Computed values

r²SCAN, from the Fermi surface predicts that Ir3Re [P6_3/mmc, #194] has a mean plasma frequency of 5.70 eV. r²SCAN's bands fitted to HSE06's (with spin-orbit coupling) gives ordered In0.875Al0.125As [F-43m, #216] a band gap of the bands used, in HSE06 with spin-orbit coupling of 0.63 eV. r2SCAN gives the (0001) surface of Fe4ErB [P6/mmm, #191] a surface energy of 2.44 J/m². r2SCAN gives Sc6Al2N [Fm-3m] a volume of 19.4 Å³ per atom. HSE06 gives InPbLiO4 [Imma, #74] a net moment of 0.00 μB per atom. r²SCANh gives MoBi6O12 [P2_1, #4] a net moment of 0.00 μB per atom. r²SCAN, from the Fermi surface gives Lu2Pd3Ga [P-3m1] a mean plasma frequency of 5.12 eV. r²SCAN+rVV10 gives the (001) surface of Mg4RbP3 [P4/mmm, #123] a surface energy of 0.36 J/m². AMSET without the carriers' screening of phonons (r²SCAN's bands fitted to HSE06's, with spin-orbit coupling) gives Cd2ZnS3 [Cmc21] (temperature: 600, bands: hse06, carriers: electrons, doping: 19) a Seebeck coefficient with 10¹⁹ electrons per cm³ at 600 K by AMSET of -183 μV/K, a peak power factor with electrons at 600 K by AMSET of 3.5 μW/(cm K²), a peak power factor with electrons at 600 K by AMSET along the best axis of 3.6 μW/(cm K²), a ratio of the best axis's peak power factor with electrons at 600 K by AMSET to the worst axis's at that doping of 1.1 and a peak figure of merit with electrons at 600 K for an assumed lattice of 0.18. r2SCAN gives the (10-10) surface of CrSi2-type tantalum digermanide a work function of 4.27 eV. Boltzmann equation in r²SCAN+U predicts that VAl2O5 [C2/c, #15] (temperature: 300) has a mean width of the phonons, as a share of their frequency, at 300 K by the Boltzmann equation in r2SCAN+U of 1.28 % and a share of the lattice thermal conductivity that is tunnelling between modes at 300 K by the Boltzmann equation in r2SCAN+U of 4.25 %. r2SCAN gives SnCuZr [Pnma, #62] a shear modulus of 57 GPa and a Young's modulus of 147 GPa. HSE06, on the structure from r²SCAN predicts that GdInO3 [Pnma] has an electronic permittivity of 4.15. perturbation theory (r²SCAN) gives SiSe (silicon monoselenide) [P2_1/c, #14] (temperature: 600, bands: hse06, carriers: holes, doping: 19) an electronic permittivity, as AMSET was given it of 6.6. r2SCAN gives the (210) surface of GaPtSm [Pnma, #62] a work function of 3.48 eV. time-dependent r²SCAN gives hercynite (ferrous aluminate) a main peak of electron energy loss by TDDFT of 25.3 eV.